Relaxed structures from a DFT study of interstitial Li at the perfect screw dislocation in Ge (Fd-3m)

They can include metastable forms and reference structures, such as a clean host or a free molecule. Learned potentials proposed many of the starting structures, and made any amorphous part.

The defect in the dipole's cell (Ge576Li, charge +1), relaxed in r2SCAN:
577
Lattice="21.2816 -19.7002 2.0054 20.7081 19.7002 -2.014 0 0 16.0607" pbc="T T T"
Ge 30.166 10.255 -1.002
Ge 27.833 9.482 -0.772
Ge 13.867 6.903 -0.659
Ge 13.872 9.361 -0.724
Ge 25.517 6.193 -0.561
Ge 16.188 10.205 -0.583
Ge 23.173 10.286 -0.566
Ge 25.485 13.59 -0.606
Ge 18.553 6.138 -0.488
Ge 20.866 6.983 -0.477
Ge 20.856 9.443 -0.522
Ge 16.188 12.665 -0.548
Ge 23.165 12.748 -0.514
Ge 18.502 13.506 -0.472
Ge 18.586 3.681 -0.342
Ge 18.478 15.964 -0.335
Ge 20.784 16.821 -0.313
Ge 20.721 19.276 -0.056
Ge 14.19 -0.473 0.05
Ge 16.448 0.381 -0.032
Ge 40.816 0.402 0.002
Ge 5.839 0.471 0.085
Ge 30.067 0.545 0.293
Ge 25.75 -3.664 0.411
Ge 14.115 -2.936 0.374
Ge 5.716 2.92 0.374
Ge 36.093 3.609 0.394
Ge 33.76 2.668 0.513
Ge 28.069 -2.819 0.557
Ge 8.049 3.67 0.63
Ge 11.825 -6.292 0.747
Ge 11.836 -3.873 0.669
Ge 8.047 6.149 0.733
Li 33.717 5.222 0.758
Ge 30.461 -6.973 0.871
Ge 31.335 6.981 0.883
Ge 10.36 9.419 1.011
Ge 31.359 9.444 0.955
Ge 9.471 -6.983 1.085
Ge 10.361 6.952 1.092
Ge 32.776 -6.172 1.23
Ge 28.984 6.273 1.217
Ge 12.697 10.192 1.237
Ge 32.773 -3.692 1.335
Ge 28.977 3.854 1.292
Ge 26.673 10.291 1.287
Ge 26.673 12.759 1.348
Ge 7.063 -2.774 1.439
Ge 12.753 2.799 1.405
Ge 15.05 6.107 1.399
Ge 17.362 9.401 1.442
Ge 24.347 9.472 1.424
Ge 15.013 13.479 1.447
Ge 22.039 6.167 1.538
Ge 17.37 6.942 1.493
Ge 24.353 7.013 1.457
Ge 19.678 10.243 1.485
Ge 19.668 12.701 1.53
Ge 21.981 13.546 1.519
Ge 4.749 -3.642 1.563
Ge 35.109 -2.951 1.59
Ge 26.699 2.916 1.588
Ge 15.071 3.646 1.551
Ge 10.755 -0.566 1.674
Ge 19.759 2.857 1.702
Ge 22.065 3.708 1.678
Ge 21.95 16.003 1.664
Ge 34.993 -0.503 1.891
Ge 26.63 0.452 1.912
Ge 17.54 -0.452 2.037
Ge 24.372 -0.399 1.994
Ge 2.294 0.438 1.987
Ge 12.971 0.371 1.965
Ge 19.841 0.404 1.983
Ge 37.308 0.369 1.983
Ge 6.974 -0.34 2.115
Ge 20.046 -16.843 2.274
Ge 22.351 -15.985 2.297
Ge 22.235 -3.698 2.304
Ge 17.595 -2.908 2.279
Ge 24.541 -2.845 2.348
Ge 22.326 -13.527 2.434
Ge 19.957 -6.995 2.44
Ge 22.272 -6.155 2.45
Ge 15.287 -3.751 2.384
Ge 37.263 2.818 2.363
Ge 4.547 3.74 2.388
Ge 17.722 -12.742 2.475
Ge 24.64 -12.685 2.511
Ge 17.653 -10.283 2.529
Ge 24.636 -10.224 2.545
Ge 19.976 -9.454 2.484
Ge 15.303 -6.208 2.524
Ge 15.412 -13.579 2.561
Ge 26.955 -6.923 2.621
Ge 10.624 -2.891 2.615
Ge 12.984 -9.487 2.735
Ge 26.953 -9.381 2.686
Ge 12.988 -7.036 2.742
Ge 29.309 -3.656 2.694
Ge 32.524 3.622 2.699
Ge 29.294 -6.129 2.815
Ge 9.201 3.007 2.764
Ge 30.095 0.587 2.934
Ge 32.511 6.139 2.87
Ge 9.103 0.597 3.048
Ge 30.167 10.271 3.02
Ge 33.981 -7.055 3.236
Ge 8.296 -6.128 3.163
Ge 30.169 2.998 3.22
Ge 11.55 6.114 3.171
Ge 8.315 -3.653 3.284
Ge 11.553 3.643 3.316
Ge 27.836 7.023 3.289
Ge 13.864 9.398 3.299
Ge 27.839 9.482 3.275
Ge 31.618 -2.896 3.363
Ge 13.873 6.932 3.364
Ge 16.189 10.213 3.434
Ge 23.17 10.278 3.447
Ge 25.482 13.578 3.396
Ge 18.545 6.13 3.525
Ge 25.516 6.199 3.462
Ge 20.86 6.976 3.533
Ge 20.852 9.435 3.49
Ge 16.181 12.671 3.467
Ge 23.164 12.737 3.497
Ge 18.496 13.515 3.545
Ge 36.285 -3.763 3.595
Ge 3.545 -2.838 3.632
Ge 16.262 2.819 3.618
Ge 25.536 3.742 3.592
Ge 38.591 -2.915 3.695
Ge 23.232 2.892 3.708
Ge 18.574 3.671 3.669
Ge 18.472 15.974 3.685
Ge 20.777 16.825 3.708
Ge 38.539 -0.457 3.937
Ge 27.964 -0.347 3.865
Ge 3.38 -0.394 3.985
Ge 21.003 -0.421 4.022
Ge 16.309 0.372 3.989
Ge 23.286 0.438 3.991
Ge 33.963 0.362 4.019
Ge 40.84 0.4 3.989
Ge 20.696 19.278 3.988
Ge 13.989 -0.488 4.1
Ge 5.638 0.459 4.066
Ge 23.525 -16.809 4.276
Ge 18.869 -16.031 4.317
Ge 18.764 -3.729 4.304
Ge 21.07 -2.876 4.28
Ge 31.747 -0.573 4.309
Ge 18.792 -6.187 4.441
Ge 25.741 -3.643 4.423
Ge 14.112 -2.936 4.389
Ge 5.714 2.921 4.391
Ge 36.07 3.641 4.432
Ge 18.848 -13.572 4.476
Ge 25.81 -13.503 4.521
Ge 21.161 -12.719 4.454
Ge 21.145 -10.258 4.496
Ge 23.464 -9.416 4.537
Ge 16.477 -7.023 4.52
Ge 23.454 -6.954 4.484
Ge 28.057 -2.781 4.541
Ge 16.485 -9.482 4.558
Ge 25.774 -6.11 4.581
Ge 11.779 -3.684 4.645
Ge 33.757 2.789 4.59
Ge 14.18 -12.763 4.652
Ge 28.131 -12.688 4.696
Ge 14.163 -10.309 4.694
Ge 28.13 -10.23 4.71
Ge 7.993 3.859 4.686
Ge 11.78 -6.163 4.751
Ge 8.002 6.279 4.764
Ge 30.466 -6.987 4.892
Ge 31.326 6.979 4.937
Ge 30.459 -9.448 4.966
Ge 10.365 9.428 5.027
Ge 31.352 9.443 4.968
Ge 9.465 -6.962 5.111
Ge 10.357 6.967 5.1
Ge 32.821 -6.3 5.229
Ge 32.83 -3.88 5.308
Ge 29.019 6.146 5.25
Ge 12.693 10.21 5.283
Ge 26.654 10.317 5.302
Ge 7.074 -2.816 5.42
Ge 29.033 3.668 5.359
Ge 15.049 6.091 5.411
Ge 24.34 9.472 5.44
Ge 26.655 12.773 5.368
Ge 12.764 2.761 5.452
Ge 17.369 6.936 5.509
Ge 24.343 7.012 5.475
Ge 17.362 9.398 5.456
Ge 19.681 10.241 5.498
Ge 19.673 12.702 5.54
Ge 15.015 13.481 5.472
Ge 21.989 13.549 5.53
Ge 4.755 -3.662 5.564
Ge 35.11 -2.946 5.602
Ge 26.701 2.917 5.607
Ge 15.08 3.624 5.57
Ge 22.03 6.171 5.552
Ge 9.072 0.551 5.689
Ge 19.751 2.858 5.713
Ge 22.056 3.713 5.689
Ge 21.962 16.009 5.674
Ge 35.189 -0.483 5.928
Ge 26.829 0.47 5.894
Ge 17.534 -0.455 6.002
Ge 6.857 -0.388 5.979
Ge 24.51 -0.391 6.003
Ge 19.817 0.404 5.97
Ge 37.445 0.372 6.007
Ge 12.854 0.326 6.129
Ge 2.289 0.435 6.056
Ge 20.051 -16.847 6.285
Ge 22.357 -15.995 6.307
Ge 22.246 -3.688 6.323
Ge 17.587 -2.909 6.285
Ge 22.333 -13.535 6.449
Ge 15.282 -3.757 6.402
Ge 24.558 -2.837 6.375
Ge 37.283 2.816 6.362
Ge 4.543 3.74 6.401
Ge 17.665 -12.75 6.5
Ge 24.647 -12.691 6.526
Ge 17.655 -10.291 6.55
Ge 19.973 -9.451 6.504
Ge 19.961 -6.992 6.46
Ge 15.302 -6.214 6.532
Ge 22.278 -6.148 6.468
Ge 15.35 -13.6 6.612
Ge 24.635 -10.233 6.56
Ge 26.95 -6.952 6.629
Ge 9.202 2.874 6.63
Ge 12.98 -9.488 6.727
Ge 26.96 -9.418 6.694
Ge 12.979 -7.028 6.707
Ge 29.269 -3.663 6.678
Ge 32.503 3.634 6.716
Ge 29.273 -6.134 6.822
Ge 10.626 -3.019 6.779
Ge 32.531 6.107 6.842
Ge 31.718 -0.618 6.948
Ge 30.164 10.26 7.035
Ge 10.725 -0.61 7.063
Ge 8.275 -6.124 7.19
Ge 31.621 -3.029 7.229
Ge 11.529 6.109 7.178
Ge 33.975 -7.033 7.302
Ge 8.275 -3.655 7.332
Ge 11.512 3.635 7.299
Ge 27.823 7.033 7.258
Ge 13.872 9.361 7.306
Ge 27.832 9.483 7.259
Ge 30.193 2.871 7.382
Ge 13.867 6.903 7.372
Ge 16.189 10.204 7.448
Ge 25.485 13.591 7.425
Ge 18.552 6.138 7.542
Ge 25.513 6.193 7.471
Ge 20.855 9.443 7.508
Ge 23.173 10.287 7.465
Ge 16.188 12.664 7.481
Ge 23.165 12.748 7.516
Ge 36.28 -3.762 7.604
Ge 3.567 -2.841 7.637
Ge 16.281 2.827 7.645
Ge 25.529 3.737 7.612
Ge 20.865 6.983 7.553
Ge 18.502 13.506 7.559
Ge 38.584 -2.913 7.72
Ge 23.223 2.891 7.715
Ge 18.586 3.681 7.689
Ge 18.479 15.964 7.694
Ge 20.784 16.82 7.717
Ge 33.848 0.318 7.876
Ge 38.535 -0.46 8.003
Ge 3.521 -0.393 8.007
Ge 20.979 -0.422 8.01
Ge 27.847 -0.391 8.028
Ge 16.448 0.381 7.999
Ge 23.279 0.434 7.956
Ge 40.815 0.403 8.033
Ge 20.721 19.275 7.973
Ge 14.19 -0.472 8.081
Ge 5.839 0.471 8.114
Ge 23.518 -16.807 8.302
Ge 18.877 -16.022 8.328
Ge 18.755 -3.725 8.315
Ge 21.061 -2.875 8.291
Ge 30.064 0.545 8.319
Ge 25.749 -3.665 8.442
Ge 14.115 -2.936 8.405
Ge 5.716 2.92 8.404
Ge 36.075 3.623 8.428
Ge 18.847 -13.565 8.476
Ge 25.812 -13.502 8.546
Ge 21.159 -12.719 8.463
Ge 21.146 -10.261 8.508
Ge 16.467 -7.026 8.536
Ge 23.452 -6.961 8.5
Ge 18.783 -6.184 8.455
Ge 16.476 -9.485 8.572
Ge 23.463 -9.419 8.551
Ge 25.772 -6.126 8.594
Ge 28.068 -2.819 8.587
Ge 33.762 2.752 8.554
Ge 14.151 -12.769 8.651
Ge 14.149 -10.302 8.71
Ge 11.836 -3.872 8.699
Ge 8.049 3.67 8.66
Ge 28.125 -12.666 8.763
Ge 28.126 -10.212 8.756
Ge 11.825 -6.292 8.78
Ge 8.047 6.149 8.763
Ge 30.462 -6.973 8.901
Ge 31.343 6.975 8.907
Ge 30.463 -9.44 8.982
Ge 10.36 9.419 9.041
Ge 31.357 9.436 8.984
Ge 9.47 -6.979 9.117
Ge 10.361 6.952 9.122
Ge 28.991 6.277 9.246
Ge 32.776 -6.172 9.259
Ge 28.98 3.857 9.326
Ge 12.697 10.191 9.267
Ge 26.672 10.292 9.319
Ge 32.775 -3.693 9.362
Ge 12.753 2.799 9.435
Ge 15.05 6.107 9.429
Ge 26.672 12.76 9.379
Ge 7.063 -2.774 9.47
Ge 17.37 6.942 9.523
Ge 24.349 7.013 9.488
Ge 17.362 9.401 9.473
Ge 24.346 9.472 9.455
Ge 19.678 10.243 9.515
Ge 15.013 13.478 9.476
Ge 21.981 13.545 9.55
Ge 4.749 -3.641 9.593
Ge 35.108 -2.944 9.617
Ge 26.702 2.917 9.619
Ge 15.071 3.646 9.581
Ge 22.036 6.167 9.568
Ge 19.668 12.701 9.56
Ge 10.755 -0.566 9.704
Ge 19.759 2.857 9.733
Ge 22.064 3.708 9.709
Ge 21.95 16.002 9.694
Ge 34.988 -0.495 9.904
Ge 26.629 0.454 9.943
Ge 24.371 -0.4 10.025
Ge 2.294 0.438 10.018
Ge 12.971 0.371 9.995
Ge 19.841 0.403 10.013
Ge 37.305 0.37 10.013
Ge 17.54 -0.453 10.067
Ge 6.974 -0.34 10.145
Ge 20.045 -16.842 10.303
Ge 22.349 -15.985 10.327
Ge 22.234 -3.699 10.334
Ge 17.595 -2.909 10.309
Ge 15.287 -3.753 10.414
Ge 24.54 -2.845 10.378
Ge 37.264 2.819 10.378
Ge 4.547 3.74 10.418
Ge 22.325 -13.527 10.464
Ge 17.66 -12.763 10.506
Ge 24.639 -12.685 10.541
Ge 19.968 -9.459 10.515
Ge 19.955 -7 10.47
Ge 22.27 -6.156 10.48
Ge 15.341 -13.609 10.6
Ge 17.651 -10.302 10.559
Ge 24.635 -10.225 10.575
Ge 15.301 -6.21 10.554
Ge 10.625 -2.891 10.646
Ge 26.952 -9.381 10.716
Ge 26.955 -6.923 10.651
Ge 29.308 -3.656 10.723
Ge 32.542 3.634 10.688
Ge 12.984 -9.492 10.767
Ge 12.988 -7.042 10.773
Ge 29.293 -6.13 10.845
Ge 9.201 3.007 10.794
Ge 32.551 6.104 10.817
Ge 30.093 0.59 10.957
Ge 30.168 10.273 11.046
Ge 9.103 0.597 11.078
Ge 8.295 -6.125 11.195
Ge 30.192 2.999 11.243
Ge 11.55 6.114 11.201
Ge 33.981 -7.056 11.265
Ge 8.314 -3.651 11.315
Ge 11.553 3.643 11.346
Ge 27.833 7.021 11.314
Ge 13.864 9.398 11.329
Ge 27.84 9.482 11.305
Ge 31.619 -2.899 11.39
Ge 13.873 6.932 11.395
Ge 25.481 13.578 11.427
Ge 25.514 6.199 11.492
Ge 20.852 9.435 11.521
Ge 16.19 10.212 11.464
Ge 23.169 10.278 11.478
Ge 16.181 12.671 11.497
Ge 23.163 12.737 11.528
Ge 36.285 -3.765 11.618
Ge 16.262 2.818 11.648
Ge 25.537 3.742 11.621
Ge 18.544 6.13 11.556
Ge 20.86 6.976 11.564
Ge 18.496 13.514 11.576
Ge 38.591 -2.916 11.724
Ge 3.545 -2.838 11.662
Ge 23.233 2.892 11.739
Ge 18.574 3.671 11.7
Ge 18.472 15.974 11.714
Ge 20.777 16.824 11.738
Ge 27.966 -0.347 11.893
Ge 38.54 -0.458 11.962
Ge 3.38 -0.394 12.015
Ge 16.309 0.372 12.02
Ge 23.286 0.438 12.021
Ge 33.965 0.363 12.038
Ge 40.84 0.399 12.018
Ge 20.697 19.278 12.017
Ge 13.99 -0.488 12.13
Ge 21.003 -0.421 12.053
Ge 5.638 0.458 12.097
Ge 23.525 -16.809 12.305
Ge 18.867 -16.028 12.346
Ge 18.764 -3.73 12.334
Ge 21.069 -2.876 12.31
Ge 31.749 -0.574 12.324
Ge 14.112 -2.937 12.419
Ge 5.714 2.921 12.421
Ge 36.074 3.643 12.448
Ge 18.838 -13.568 12.489
Ge 21.154 -12.72 12.482
Ge 21.143 -10.259 12.524
Ge 16.476 -7.027 12.549
Ge 23.453 -6.955 12.514
Ge 18.791 -6.188 12.471
Ge 25.74 -3.643 12.452
Ge 25.811 -13.504 12.55
Ge 16.481 -9.486 12.582
Ge 23.462 -9.417 12.567
Ge 25.773 -6.11 12.611
Ge 28.057 -2.781 12.57
Ge 33.76 2.794 12.589
Ge 14.168 -12.783 12.653
Ge 28.131 -12.688 12.726
Ge 14.166 -10.328 12.721
Ge 28.13 -10.231 12.74
Ge 11.779 -3.685 12.676
Ge 7.993 3.859 12.716
Ge 11.78 -6.164 12.78
Ge 8.002 6.279 12.794
Ge 30.466 -6.988 12.922
Ge 31.318 6.972 12.855
Ge 30.459 -9.449 12.996
Ge 31.354 9.436 12.99
Ge 9.464 -6.962 13.141
Ge 10.357 6.967 13.131
Ge 10.365 9.428 13.057
Ge 32.821 -6.302 13.259
Ge 32.829 -3.883 13.335
Ge 29.022 6.144 13.271
Ge 12.693 10.21 13.313
Ge 26.655 10.316 13.331
Ge 29.04 3.665 13.375
Ge 15.049 6.091 13.442
Ge 26.656 12.772 13.399
Ge 7.073 -2.816 13.451
Ge 12.764 2.761 13.483
Ge 17.369 6.936 13.539
Ge 24.344 7.013 13.505
Ge 17.362 9.398 13.486
Ge 24.341 9.472 13.471
Ge 19.681 10.241 13.529
Ge 15.015 13.48 13.502
Ge 4.755 -3.662 13.595
Ge 35.111 -2.954 13.628
Ge 26.706 2.917 13.635
Ge 15.08 3.624 13.601
Ge 22.03 6.171 13.582
Ge 19.673 12.702 13.571
Ge 21.989 13.549 13.561
Ge 9.072 0.55 13.719
Ge 19.751 2.858 13.743
Ge 22.056 3.713 13.719
Ge 21.961 16.009 13.704
Ge 35.196 -0.492 13.938
Ge 26.831 0.469 13.922
Ge 17.534 -0.456 14.032
Ge 6.857 -0.388 14.01
Ge 24.511 -0.391 14.034
Ge 19.817 0.403 14.001
Ge 37.449 0.368 14.035
Ge 2.289 0.435 14.086
Ge 12.854 0.326 14.159
Ge 20.052 -16.847 14.31
Ge 22.357 -15.995 14.337
Ge 17.587 -2.91 14.315
Ge 15.282 -3.758 14.432
Ge 22.246 -3.688 14.353
Ge 24.559 -2.837 14.405
Ge 37.288 2.815 14.374
Ge 4.543 3.74 14.431
Ge 22.334 -13.535 14.474
Ge 17.664 -12.75 14.521
Ge 19.973 -9.451 14.532
Ge 19.961 -6.992 14.489
Ge 22.278 -6.148 14.498
Ge 15.348 -13.598 14.617
Ge 24.647 -12.691 14.555
Ge 17.655 -10.291 14.574
Ge 24.635 -10.233 14.589
Ge 15.301 -6.216 14.56
Ge 12.98 -9.492 14.746
Ge 26.96 -9.418 14.724
Ge 12.978 -7.032 14.736
Ge 26.949 -6.953 14.658
Ge 29.266 -3.667 14.707
Ge 9.202 2.874 14.661
Ge 32.501 3.621 14.724
Ge 10.626 -3.02 14.808
Ge 32.484 6.137 14.787
Ge 29.272 -6.137 14.852
Ge 31.699 -0.627 14.961
Ge 10.725 -0.611 15.093
Ge 8.275 -6.124 15.22
Ge 11.529 6.109 15.208
Ge 33.975 -7.033 15.333
Ge 31.619 -3.036 15.259
Ge 11.512 3.635 15.329
Ge 27.829 7.032 15.282
Ge 8.275 -3.655 15.363
Ge 30.188 2.868 15.409
Ge 36.28 -3.764 15.634
Ge 25.531 3.737 15.638
Ge 3.566 -2.842 15.668
Ge 16.281 2.827 15.675
Ge 23.224 2.891 15.744
Ge 38.584 -2.915 15.751
Ge 33.847 0.245 15.9
Ge 38.536 -0.461 16.033
Ge 3.521 -0.393 16.037
Ge 20.979 -0.421 16.04
Ge 23.28 0.435 15.986
Ge 27.848 -0.391 16.057
Ge 23.518 -16.807 16.332
Ge 18.755 -3.724 16.345
Ge 21.062 -2.875 16.321
Ge 18.883 -16.025 16.357
Ge 18.857 -13.568 16.488
Ge 21.167 -12.717 16.49
Ge 21.148 -10.259 16.536
Ge 23.453 -6.959 16.53
Ge 18.783 -6.184 16.485
Ge 25.812 -13.502 16.576
Ge 16.477 -9.484 16.596
Ge 23.465 -9.418 16.581
Ge 16.467 -7.024 16.565
Ge 25.773 -6.126 16.624
Ge 14.158 -12.763 16.662
Ge 14.147 -10.293 16.738
Ge 28.125 -12.666 16.793
Ge 28.127 -10.212 16.786
Ge 30.463 -9.44 17.013
